Simulation summary

With PBE0-D3(BJ)/SMD//B3LYP-D4, we obtain for the aqueous cleavage of the Si-O bond of Si(OH)3-OH by HF (no further explicit waters, etchant at 1 mol/L, associative path) (remark: this method missed its lab check; in ωB97M-V/SMD it lies below a neighboring minimum, so is no barrier from that side) a Gibbs free energy of TS2 (Si–O bond cleavage) relative to the separated reactants at 25 °C of 7.7 kJ mol⁻¹.